First-principles data

HSE predicts that As3Be2PSn2 in C2 has a minimum first-shell coordination distance d_min of Be of 2.188 angstrom and a maximum distance from Be to its first-shell neighbors of 2.281 angstrom.